L12 Ir3Ta in Pm-3m, P = 2 GPa / vdW-DF-cx / frequency of the lowest Γ-point optical mode (negative values denote imaginary frequencies): 131.7 1/cm